Computed values

LiCa2NiN2 (P4_2/mnm, tetragonal) by DFT (PBEsol) -> rigidity modulus 42 GPa, Young's modulus of elasticity 109 GPa
Cr6Pt (P4/mmm, tetragonal) by r2SCAN meta-GGA -> heat of formation -0.09 eV/atom
ZrCoNi4 (F-43m, cubic), double counting: fixed, bands: r2scan, kelvin: 600 by r²SCAN+DMFT at 600 K with a fixed double counting, paramagnetic -> DMFT-calculated electronic gap of the paramagnet 0.0 eV, largest long-lived local moment along one axis in paramagnetic DMFT 1.58 μB, largest equal-time local moment ⟨m_z²⟩^(1/2) from dynamical mean-field theory (DMFT) 1.82 μB
Ta4Nb2Fe7H3 (R32, rhombohedral) by r2SCAN meta-GGA -> heat of formation -0.07 eV/atom
NiAs-type CoSb (P6_3/mmc, hexagonal) by r²SCAN+rVV10 -> heat of formation -0.05 eV/atom [lab value: formation enthalpy = -41.8 kJ/mol (γ)]
Fe3GaSb2 (P6/mmm, hexagonal) by r2SCAN meta-GGA -> maximum local magnetic moment 2.61 μB, saturation magnetization 0.79 T, absolute DOS spin polarization at EF 26 %, lowest energy among non-FM spin configurations, referenced to FM 55 meV per magnetic atom
HfZr2C (Cm, monoclinic) by r2SCAN meta-GGA -> mass density 8.41 g/cm^3, energy relative to competing phases 18 meV per atom, cohesive energy 6.90 eV/atom, DOS(EF) 0.45 per eV per atom
Co3(AsO4)2 (Cmce, orthorhombic) by r²SCAN+U -> heat of formation -1.44 eV/atom [lab value: Co3(AsO4)2 (phase not stated): formation enthalpy = -1864.3 kJ/mol (298.15 K)]